DFT results

cubic In₂O₃, point defect Fe_{In}, S6-symmetric In site, charge +2, 3 unpaired electrons, no free-carrier scattering, 1e20 defects/cm³ / HSE06 (partly with r2SCAN force constants) + T-matrix and Boltzmann transport (remark: the same calculation in r2SCAN missed its lab check on dopants that give free carriers; the defect's scattering is probably a little low; leaves out scattering by the defect's spin or reorientation; the change in the bonds probably reaches beyond the atoms calculated) / lattice thermal conductivity at 200 K 18.4 W/(m K) / lattice thermal conductivity at 400 K 8.56 W/(m K) / lattice thermal conductivity at 600 K 5.88 W/(m K)
cubic BAs [F-43m], Mo on B's site, charge -1, no free-carrier scattering, 1e20 defects/cm³ / HSE06 (partly with r2SCAN force constants) + T-matrix and Boltzmann transport (remark: the same calculation in r2SCAN missed its lab check on dopants that give free carriers; from a small supercell, whose images affect the defect strongly) / lattice thermal conductivity at 200 K 173 W/(m K) / lattice thermal conductivity at 400 K 114 W/(m K) / lattice thermal conductivity at 600 K 92.0 W/(m K)
AlAs, point defect W_{Al}, charge +1, 2 unpaired electrons, no free-carrier scattering, 1e20 defects/cm³ / PBEsol (partly with r2SCAN force constants) + T-matrix and Boltzmann transport (remark: the same calculation in r2SCAN missed its lab check on dopants that give free carriers; the defect's scattering is probably a little low; leaves out scattering by the defect's spin or reorientation) / lattice thermal conductivity at 200 K 32.7 W/(m K) / lattice thermal conductivity at 400 K 19.9 W/(m K) / lattice thermal conductivity at 600 K 14.4 W/(m K)
monoclinic ZrO2 [P21/c], vacancy on Zr's site, charge -4, no free-carrier scattering, 1e20 defects/cm³, averaged over directions / r2SCAN + T-matrix and Boltzmann transport (remark: this method missed its lab check on dopants that give free carriers; the defect's scattering is probably a little low; the change in the bonds probably reaches beyond the atoms calculated; the host's anharmonic force constants fit less well than usual; a lower structure may have been missed; this charge state may not be the stable one) / lattice thermal conductivity at 200 K 9.27 W/(m K) / lattice thermal conductivity at 400 K 5.89 W/(m K) / lattice thermal conductivity at 600 K 4.49 W/(m K)
BN [F4̄3m, #216], point defect Ru_{B}, charge +1, no free-carrier scattering, 1e20 defects/cm³ / PBEsol (partly with r2SCAN force constants) + T-matrix and Boltzmann transport (remark: the same calculation in r2SCAN missed its lab check on dopants that give free carriers; the defect's scattering is probably a little low; from a small supercell, whose images affect the defect strongly) / lattice thermal conductivity at 200 K 437 W/(m K) / lattice thermal conductivity at 400 K 326 W/(m K) / lattice thermal conductivity at 600 K 276 W/(m K)
InAs, point defect Sn_{As}, charge -1, no free-carrier scattering, 1e20 defects/cm³ / r2SCAN + T-matrix and Boltzmann transport (remark: this method missed its lab check on dopants that give free carriers; the defect's scattering is probably a little low; the host's gap nearly or wholly closes in this functional) / lattice thermal conductivity at 200 K 25.0 W/(m K) / lattice thermal conductivity at 400 K 12.7 W/(m K) / lattice thermal conductivity at 600 K 8.26 W/(m K)
AlN, point defect Hf_{Al}, charge +1, no free-carrier scattering, 1e20 defects/cm³, averaged over directions / r2SCAN + T-matrix and Boltzmann transport (remark: this method missed its lab check on dopants that give free carriers; the defect's scattering is probably a little low) / lattice thermal conductivity at 200 K 143 W/(m K) / lattice thermal conductivity at 400 K 93.9 W/(m K) / lattice thermal conductivity at 600 K 69.6 W/(m K)
zincblende Ge₀.₅Si₀.₅, point defect N_{Ge}, ordered model, neutral, 1 unpaired electron, N relaxed off the site, 1e20 defects/cm³ / r2SCAN + T-matrix and Boltzmann transport (remark: this method missed its lab check; leaves out scattering by the defect's spin or reorientation; the real, disordered material conducts heat much less well) / lattice thermal conductivity at 200 K 64.2 W/(m K) / lattice thermal conductivity at 400 K 38.4 W/(m K) / lattice thermal conductivity at 600 K 29.3 W/(m K)
zincblende AlP [F4̄3m, #216], point defect B_{P}, charge -2, no free-carrier scattering, 1e20 defects/cm³ / PBEsol (partly with r2SCAN force constants) + T-matrix and Boltzmann transport (remark: the same calculation in r2SCAN missed its lab check on dopants that give free carriers; the defect's scattering is probably a little low) / lattice thermal conductivity at 200 K 110 W/(m K) / lattice thermal conductivity at 400 K 48.4 W/(m K) / lattice thermal conductivity at 600 K 30.7 W/(m K)
α-Al2O3 [R-3c], interstitial Mg, charge +2, no free-carrier scattering, 1e20 defects/cm³, averaged over directions / PBEsol (partly with r2SCAN force constants) + T-matrix and Boltzmann transport (remark: the same calculation in r2SCAN missed its lab check on dopants that give free carriers; the defect's scattering is probably a little low) / lattice thermal conductivity at 200 K 52.0 W/(m K) / lattice thermal conductivity at 400 K 21.7 W/(m K) / lattice thermal conductivity at 600 K 14.5 W/(m K)
ZnInGaO4 [R3m], S on O's site, ordered model, (1 Ga + 3 Zn)-coordinated O site, neutral, 1e20 defects/cm³, averaged over directions / r2SCAN + T-matrix and Boltzmann transport (remark: this method missed its lab check; the real, disordered material conducts heat much less well) / lattice thermal conductivity at 200 K 36.1 W/(m K) / lattice thermal conductivity at 400 K 15.6 W/(m K) / lattice thermal conductivity at 600 K 10.1 W/(m K)
C [Fd3̄m, #227], point defect Siᵢ, neutral, 2 unpaired electrons, 1e20 defects/cm³ / PBEsol (partly with r2SCAN force constants) + T-matrix and Boltzmann transport (remark: the same calculation in r2SCAN missed its lab check; leaves out scattering by the defect's spin or reorientation; from a small supercell, whose images affect the defect strongly) / lattice thermal conductivity at 200 K 1130 W/(m K) / lattice thermal conductivity at 400 K 453 W/(m K) / lattice thermal conductivity at 600 K 371 W/(m K)
GaN, point defect F_{N}, neutral, F relaxed off the site, like an interstitial beside a vacancy, 1e20 defects/cm³, averaged over directions / HSE06 (partly with r2SCAN force constants) + T-matrix and Boltzmann transport (remark: the same calculation in r2SCAN missed its lab check; rough, as an atom is too loosely held to be harmonic) / lattice thermal conductivity at 200 K 103 W/(m K) / lattice thermal conductivity at 400 K 64.9 W/(m K) / lattice thermal conductivity at 600 K 49.6 W/(m K)
GaAs, point defect H_{As}, charge +2, H relaxed off the site, no free-carrier scattering, 1e20 defects/cm³ / r2SCAN + T-matrix and Boltzmann transport (remark: this method missed its lab check on dopants that give free carriers; the defect's scattering is probably a little low; rough, as an atom is too loosely held to be harmonic) / lattice thermal conductivity at 200 K 18.0 W/(m K) / lattice thermal conductivity at 400 K 11.7 W/(m K) / lattice thermal conductivity at 600 K 8.93 W/(m K)
zincblende BP [F4̄3m, #216], point defect W_{B}, charge -1, no free-carrier scattering, 1e20 defects/cm³ / PBEsol (partly with r2SCAN force constants) + T-matrix and Boltzmann transport (remark: the same calculation in r2SCAN missed its lab check on dopants that give free carriers; from a small supercell, whose images affect the defect strongly) / lattice thermal conductivity at 200 K 148 W/(m K) / lattice thermal conductivity at 400 K 91.4 W/(m K) / lattice thermal conductivity at 600 K 70.8 W/(m K)
beta-SiC, point defect Ca_{C}, charge +3, 1 unpaired electron, Ca relaxed off the site, no free-carrier scattering, 1e20 defects/cm³ / PBEsol (partly with r2SCAN force constants) + T-matrix and Boltzmann transport (remark: the same calculation in r2SCAN missed its lab check on dopants that give free carriers; the defect's scattering is probably a little low; leaves out scattering by the defect's spin or reorientation; may not be converged in the phonon mesh; from a small supercell, whose images affect the defect strongly) / lattice thermal conductivity at 200 K 219 W/(m K) / lattice thermal conductivity at 400 K 128 W/(m K) / lattice thermal conductivity at 600 K 94.4 W/(m K)
β-Ga₂O₃, point defect Au_{Ga}, octahedral Ga site, charge +2, no free-carrier scattering, 1e20 defects/cm³, averaged over directions / HSE06 (partly with r2SCAN force constants) + T-matrix and Boltzmann transport (remark: the same calculation in r2SCAN missed its lab check on dopants that give free carriers; the defect's scattering is probably a little low) / lattice thermal conductivity at 200 K 21.5 W/(m K) / lattice thermal conductivity at 400 K 10.5 W/(m K) / lattice thermal conductivity at 600 K 7.04 W/(m K)
ZnO, point defect C_{Zn}, charge +2, C relaxed off the site, no free-carrier scattering, 1e20 defects/cm³, averaged over directions / PBEsol (partly with r2SCAN force constants) + T-matrix and Boltzmann transport (remark: the same calculation in r2SCAN missed its lab check on dopants that give free carriers; the defect's scattering is probably a little low; rough, as an atom is too loosely held to be harmonic) / lattice thermal conductivity at 200 K 19.6 W/(m K) / lattice thermal conductivity at 400 K 12.6 W/(m K) / lattice thermal conductivity at 600 K 9.34 W/(m K)
Si, point defect W_{Si}, neutral, 2 unpaired electrons, 1e20 defects/cm³ / HSE06 (partly with r2SCAN force constants) + T-matrix and Boltzmann transport (remark: the same calculation in r2SCAN missed its lab check; leaves out scattering by the defect's spin or reorientation; from a small supercell, whose images affect the defect strongly) / lattice thermal conductivity at 200 K 74.6 W/(m K) / lattice thermal conductivity at 400 K 47.4 W/(m K) / lattice thermal conductivity at 600 K 35.6 W/(m K)
AlSb, point defect C_{Al}, charge +1, no free-carrier scattering, 1e20 defects/cm³ / PBEsol (partly with r2SCAN force constants) + T-matrix and Boltzmann transport (remark: the same calculation in r2SCAN missed its lab check on dopants that give free carriers; the defect's scattering is probably a little low) / lattice thermal conductivity at 200 K 37.4 W/(m K) / lattice thermal conductivity at 400 K 19.2 W/(m K) / lattice thermal conductivity at 600 K 12.8 W/(m K)
GaP / r2SCAN + Boltzmann transport (3- and 4-phonon and isotope scattering) (remark: only informally compared with measurements) / lattice thermal conductivity at 200 K 175 W/(m K) / lattice thermal conductivity at 300 K 104 W/(m K) / lattice thermal conductivity at 400 K 71.8 W/(m K) / lattice thermal conductivity at 600 K 42.5 W/(m K); vs measured: thermal conductivity 77 W/(m K) (zincblende, 298 K)
monoclinic HfO2 [P21/c], P on Hf's site, charge +1, P relaxed off the site, no free-carrier scattering, 1e20 defects/cm³, averaged over directions / HSE06 (partly with r2SCAN force constants) + T-matrix and Boltzmann transport (remark: the same calculation in r2SCAN missed its lab check on dopants that give free carriers; the defect's scattering is probably a little low; the host's anharmonic force constants fit less well than usual) / lattice thermal conductivity at 200 K 11.8 W/(m K) / lattice thermal conductivity at 400 K 7.03 W/(m K) / lattice thermal conductivity at 600 K 5.20 W/(m K)
MgO [Fm-3m], V on Mg's site, neutral, 3 unpaired electrons, 1e20 defects/cm³ / PBEsol (partly with r2SCAN force constants) + T-matrix and Boltzmann transport (remark: the same calculation in r2SCAN missed its lab check; leaves out scattering by the defect's spin or reorientation) / lattice thermal conductivity at 200 K 75.4 W/(m K) / lattice thermal conductivity at 400 K 35.8 W/(m K) / lattice thermal conductivity at 600 K 22.7 W/(m K)
wurtzite BeO, point defect H_{O}, charge -1, H relaxed off the site, like an interstitial beside a vacancy, no free-carrier scattering, 1e20 defects/cm³, averaged over directions / r2SCAN + T-matrix and Boltzmann transport (remark: this method missed its lab check on dopants that give free carriers; the defect's scattering is probably a little low) / lattice thermal conductivity at 200 K 219 W/(m K) / lattice thermal conductivity at 400 K 124 W/(m K) / lattice thermal conductivity at 600 K 89.2 W/(m K)